Computed values

compound	method	r$_{min}$(Zr–C), leaving ligand, reactant [Å]	largest Zr-C separation between the centre and the leaving ligand in the reactant [Å]	summed Wiberg-Mayer bond order to the departing ligand	QTAIM charge of the leaving ligand in the reactant [e]	D$_{e}$ to unrelaxed fragments [kJ mol⁻¹]
gas-phase reaction ZrCp2Cl2 → ZrCpCl2 + Cp	PBE0-D3(BJ)	2.493	2.534	1.29	-0.42	464